DFT results

r2SCAN with HSE06 band edges predicts that the point defect Zr_Al in ordered In0.125Al0.875N [Cm, monoclinic] (ordered alloy, Wyckoff position 4b coordinated by 4 N atoms at 1.90 Å on average, using elemental reservoirs) (remark: not checked against measurements) has a defect formation enthalpy with the Fermi energy at midgap of 0.18 eV and a stable charge state q at midgap E_F of 1 e. r2SCAN with HSE06 band edges predicts that the point defect Mg_Ga in GaAs (μ_i = μ_i(pure element) for every species) (remark: not checked against measurements) has a defect formation enthalpy with the Fermi energy at midgap of -0.02 eV and a stable charge state q at midgap E_F of -1 e. HSE06 gives the point defect Si_i in CuAu-ordered Ga0.5Al0.5As (atomically ordered alloy, each species in equilibrium with its pure elemental phase) (remark: a lower state may be missing; not checked against measurements) a defect formation enthalpy with the Fermi energy at midgap of 3.97 eV, a stable charge state q at midgap E_F of 2 e, a formation energy E_f of the defect with charge +2 for a Fermi level at the top of the valence band of 2.12 eV and a formation energy E_f of the defect with charge 0 for a Fermi level at the top of the valence band of 3.98 eV. rev-vdW-DF2 with HSE06 band edges gives the point defect Mn_Ge in α-GeTe [R3m, rhombohedral] (μ_i = μ_i(pure element) for every species) (remark: not checked against measurements) a defect formation enthalpy with the Fermi energy at midgap of 0.20 eV and a stable charge state q at midgap E_F of 0.00 e. r2SCAN with HSE06 band edges gives the point defect As_i in zinc blende Ge0.5Si0.5 [F-43m, cubic] (μ_i = μ_i(pure element) for every species) (remark: a lower state may be missing; not checked against measurements) a defect formation enthalpy with the Fermi energy at midgap of 4.00 eV and a stable charge state q at midgap E_F of 0.00 e. rev-vdW-DF2 with HSE06 band edges predicts that the point defect Ge_Sr in cubic TiSrO3 (μ_i = μ_i(pure element) for every species) (remark: not checked against measurements) has a defect formation enthalpy with the Fermi energy at midgap of 4.72 eV and a stable charge state q at midgap E_F of 2 e. r2SCAN+rVV10 with HSE06 band edges predicts that the point defect Ar_i in 2H-WSe2 (μ_i = μ_i(pure element) for every species) (remark: a lower state may be missing; not converged with the cell's size; not checked against measurements) has a defect formation enthalpy with the Fermi energy at midgap of 3.60 eV and a stable charge state q at midgap E_F of 0.00 e. rev-vdW-DF2 with HSE06 band edges predicts that the point defect Ta_i in anatase TiO2 (μ_i = μ_i(pure element) for every species) (remark: a lower state may be missing; an unsure finite-size correction; not checked against measurements) has a defect formation enthalpy with the Fermi energy at midgap of -6.59 eV and a stable charge state q at midgap E_F of 5 e. rev-vdW-DF2 with HSE06 band edges predicts that Y on Zr's site in HfZrO4 [P21] (an ordered alloy, with the pure elements as reservoirs) (remark: not checked against measurements) has a defect formation enthalpy with the Fermi energy at midgap of 0.36 eV and a stable charge state q at midgap E_F of -1 e. rev-vdW-DF2 with HSE06 band edges predicts that the point defect Fe_i in GaInZnO4 [R3m, rhombohedral] (μ_i = μ_i(pure element) for every species) (remark: a lower state may be missing; the guest may have taken a host atom's site; an unsure finite-size correction; not checked against measurements) has a defect formation enthalpy with the Fermi energy at midgap of 0.30 eV and a stable charge state q at midgap E_F of 3 e. r2SCAN with HSE06 band edges predicts that the point defect P_i in beta-Si3N4 (dopant-favourable growth limit, μ_P − μ_P(elemental) = 0 eV) (remark: a lower state may be missing; not checked against measurements) has a defect formation enthalpy with the Fermi energy at midgap of 5.98 eV. r2SCAN with HSE06 band edges predicts that the point defect Sb_C in C [Fd-3m, cubic] (μ_i = μ_i(pure element) for every species) (remark: not converged with the cell's size; not checked against measurements) has a defect formation enthalpy with the Fermi energy at midgap of 14.92 eV and a stable charge state q at midgap E_F of 1 e. HSE06 predicts that Ce on Zr's site in ZrO2 [Pca21] (with the pure elements as reservoirs) (remark: a hybrid suits this metal reservoir poorly; not checked against measurements) has a defect formation enthalpy with the Fermi energy at midgap of 0.14 eV, a stable charge state q at midgap E_F of 0.00 e, a formation energy E_f of the defect with charge +2 for a Fermi level at the top of the valence band of -1.36 eV, a formation energy E_f of the defect with charge 0 for a Fermi level at the top of the valence band of 0.14 eV, a formation energy E_f of the defect with charge -1 for a Fermi level at the top of the valence band of 3.54 eV and a formation energy E_f of the defect with charge -3 for a Fermi level at the top of the valence band of 14.09 eV. r2SCAN with HSE06 band edges gives the point defect Mo_Al in alpha-AlF3 (μ_i = μ_i(pure element) for every species) (remark: not checked against measurements) a defect formation enthalpy with the Fermi energy at midgap of 5.66 eV and a stable charge state q at midgap E_F of 0.00 e. r2SCAN+rVV10 with HSE06 band edges predicts that the point defect Ru_Mo in 2H-MoSe2 (μ_i = μ_i(pure element) for every species) (remark: not checked against measurements) has a defect formation enthalpy with the Fermi energy at midgap of 2.33 eV and a stable charge state q at midgap E_F of 0.00 e. HSE06 predicts that the point defect C_O in WO3 [P21/c, monoclinic] (at the 4e position coordinated by 2 W atoms, mean bond length 1.97 Å, using elemental reservoirs) (remark: a lower state may be missing; an unsure finite-size correction; not checked against measurements) has a defect formation enthalpy with the Fermi energy at midgap of -2.70 eV, a stable charge state q at midgap E_F of 6 e and a formation energy E_f of the defect with charge +6 for a Fermi level at the top of the valence band of -12.01 eV. HSE06 predicts that the point defect C_Al in AlN (μ_i = μ_i(pure element) for every species) (remark: not checked against measurements) has a defect formation enthalpy with the Fermi energy at midgap of 6.91 eV, a stable charge state q at midgap E_F of 1 e, a formation energy E_f of the defect with charge +1 for a Fermi level at the top of the valence band of 4.11 eV, a formation energy E_f of the defect with charge 0 for a Fermi level at the top of the valence band of 8.05 eV and a formation energy E_f of the defect with charge -1 for a Fermi level at the top of the valence band of 12.08 eV. r2SCAN+rVV10 with HSE06 band edges predicts that the point defect Sb_As in α-As2Se3 (at the 4e position coordinated by 3 Se atoms, mean bond length 2.43 Å, using elemental reservoirs) (remark: not checked against measurements) has a defect formation enthalpy with the Fermi energy at midgap of -0.27 eV and a stable charge state q at midgap E_F of 0.00 e. rev-vdW-DF2 with HSE06 band edges gives F on Ge's site in diamond-cubic Ge [Fd-3m] (with the pure elements as reservoirs) (remark: an unsure finite-size correction; not converged with the cell's size; not checked against measurements) a defect formation enthalpy with the Fermi energy at midgap of -1.05 eV and a stable charge state q at midgap E_F of -1 e. HSE06 gives Br on Se's site in wurtzite CdSe [P63mc] (with the pure elements as reservoirs) (remark: not checked against measurements) a defect formation enthalpy with the Fermi energy at midgap of -0.42 eV, a stable charge state q at midgap E_F of 1 e and a formation energy E_f of the defect with charge +1 for a Fermi level at the top of the valence band of -1.21 eV. rev-vdW-DF2 with HSE06 band edges predicts that the point defect Ni_Sc in ordered Sc0.125Al0.875N [Cm, monoclinic] (atomically ordered alloy, each species in equilibrium with its pure elemental phase) (remark: not checked against measurements) has a defect formation enthalpy with the Fermi energy at midgap of 4.95 eV and a stable charge state q at midgap E_F of 0.00 e. r2SCAN with HSE06 band edges gives H on O's site in MgO [Fm-3m] (with the pure elements as reservoirs) (remark: not checked against measurements) a defect formation enthalpy with the Fermi energy at midgap of 5.03 eV and a stable charge state q at midgap E_F of 1 e. rev-vdW-DF2 with HSE06 band edges predicts that the point defect Ni_Ge in ordered Ge0.25Si0.75 [P-4m2, tetragonal] (atomically ordered alloy, each species in equilibrium with its pure elemental phase) (remark: not checked against measurements) has a defect formation enthalpy with the Fermi energy at midgap of 1.15 eV and a stable charge state q at midgap E_F of 0.00 e. HSE06 gives Er on C's site in 3C-SiC (with the pure elements as reservoirs) (remark: the guest's 4f shell is frozen; not checked against measurements) a defect formation enthalpy with the Fermi energy at midgap of 9.04 eV, a stable charge state q at midgap E_F of 2 e, a formation energy E_f of the defect with charge +4 for a Fermi level at the top of the valence band of 5.47 eV, a formation energy E_f of the defect with charge +3 for a Fermi level at the top of the valence band of 5.74 eV and a formation energy E_f of the defect with charge +2 for a Fermi level at the top of the valence band of 6.82 eV.